{"formula": "orthorhombic perovskite strontium plutonate", "xc": "r2SCAN+U", "spontaneous magnetization [T]": 0.59}
{"formula": "AcH2F6", "sg": "C2/m", "xc": "r²SCAN", "spontaneous magnetization [T]": 0.10}
{"formula": "La3Ag3Al", "sg": "C2/m", "xc": "r²SCAN", "spontaneous magnetization [T]": 0.046, "spin polarisation at the Fermi level [%]": 4}
{"formula": "Ba2EuIrO6", "sg": "C2/m", "xc": "r²SCAN", "spontaneous magnetization [T]": 0.31, "spin polarisation at the Fermi level [%]": 100}